Simulation summary

CH3CCCCH2* → CH3CC* + CH2C* on the Al/Rh-terminated RhAl(110) surface with 15.8 preadsorbed Al atoms/nm², slab area 1.01 × 10⁻¹⁴ cm² per cell
functional: r²SCAN+rVV10//rev-vdW-DF2
remark: the same calculation in rev-vdW-DF2 missed its lab check on clean surfaces' barriers; the surface itself rearranges; only an estimate, as no saddle converged
barrier height from the adsorbed reactant to the transition state: 0.89 eV
Ea,rev (from separately adsorbed products): 1.06 eV

ligand substitution reaction [Bi(NH3)3(H2O)5]³⁺ + NH3 → [Bi(NH3)4(H2O)4]³⁺ + H2O in water
functional: ωB97M-V/SMD//B3LYP-D4 with no outer waters
remark: this method missed its lab check; the method's mean absolute error on like measurements is 9.3 log units
decadic logarithm of the complexation constant at 25 °C: 3.5
ΔrG° at 25 °C: -19.9 kJ/mol